| Formula | Space group | Functional | Result |
|---|---|---|---|
| Y4CoGa12 | Im-3m | r2SCAN meta-GGA | bare conduction-electron plasma energy E_p 3.80 eV; lowest plasmon frequency 14.38 eV; plasmonic FOM (−Re ε/Im ε) at 633 nm 0.04; solar absorptance at zero transmittance 35 %; daylight transmittance of a 10 nm film 15 %; avg. Im ε_inter for λ from 800 to 2500 nm 56 |
| HfRhPdCu | F-43m, cubic | r2SCAN meta-GGA | real permittivity ε′ at 633 nm -1.7; imaginary part of the dielectric constant at a wavelength of 633 nm 17 |
| MgNbRh2 | I4/mmm, tetragonal | r2SCAN meta-GGA | minimum magnesium–rhodium bond distance d_min 2.72 Å; minimum niobium–rhodium bond distance d_min 2.72 Å |
| Sr9H14O2 | P-3, trigonal | HSE06 hybrid DFT | calculated electronic band gap 3.79 eV |
| Sc4MgRu2Ga | R-3m, rhombohedral | r2SCAN meta-GGA | D(E_F) 0.46 per eV per atom |
| Tl2CdCl4 | Pbam, orthorhombic | r2SCAN+rVV10 | shear modulus of elasticity 10.4 GPa; modulus of elasticity in tension 27.1 GPa; lateral contraction ratio ν 0.30; mass density 5.61 g/cc; bulk modulus of elasticity 22.2 GPa; Ranganathan–Ostoja-Starzewski anisotropy index 0.24 |
| Sr2Mg3Cd | R-3m, rhombohedral | r2SCAN meta-GGA | C_abs/V of a small sphere in water (400–700 nm) 39 μm²/μm³; C_abs/V of a small sphere in water (700–1350 nm) 3.5 μm²/μm³ |
| LaHgTc2O8 | P-3m1 | r2SCAN meta-GGA | mean local plus induced spin moment per Tc atom 0.50 μB |